First-principles data

Crystal, Space group, Case, measured, Method, Remark, Conduction band minimum below the vacuum level [eV]
CaOCl, -, "neutral Cl vacancy defect in a sheet, periodic cell with 24 atoms", -, DFT-HSE06, doubtful, 4.49
Sr₂HgGe, "Fm3̄m, No. 225", "(110) surface, 5.5 Å slab", -, DFT-r2SCAN, -, 2.71
CuSiAsS, "R3m, No. 160", "(112̄0) surface, 9.4 Å slab", -, DFT (LDA), -, 5.02
SrW2O6, C2/m, "(010) surface, 8.8 Å film", -, DFT-HSE06, -, 3.74
CaCuAs, "I4₁md, No. 109", "(110) surface, 4.3 Å slab", -, DFT-HSE06, -, 3.65
GaAl₂N₃, "P31m, No. 157", "(101̄0) surface, 4.7 Å slab", -, sX-LDA, -, 3.67
14H-lead iodide, -, "two-dimensional crystal, 1 layer thick", -, r²SCAN+rVV10+SOC, -, 4.33
alpha-gallium oxide, "R3̄c, No. 167", "(0001) surface, 9.0 Å slab", Ga2O3 (C2/m): electron affinity 4 eV, DFT-PBEsol, -, 4.07
In2TeS, -, "neutral Te vacancy in a sheet, 36-atom cell", -, rev-vdW-DF2, doubtful, 5.02
Cs₂AgBiCl₆ (cesium silver bismuth chloride), "I4/m, No. 87", "(100) surface, 15.1 Å slab", -, DFT-r2SCAN, -, 3.85
CsClF, "I4/mmm, No. 139", "(110) surface, 12.0 Å slab", -, vdW-DF2, -, 2.85
TlHfS₂Cl, "P2₁/m, No. 11", "(001) surface, 8.4 Å slab", -, DFT-HSE06, -, 4.25
Sr₃CaS₄, "P4/mmm, No. 123", "(110) surface, 11.8 Å slab", -, AM05, -, 1.59
CdSnO3, R3c, "(11-20) surface, 11.1 Å film", -, DFT-PBEsol, -, 5.84
InAl3P3As, Cm, "(010) surface, 7.9 Å film", -, r²SCAN+D3(BJ)-ATM, -, 4.09
BaZrN₂, "P4/nmm, No. 129", "(100) surface, 4.1 Å slab", -, DFT-r2SCAN, -, 1.13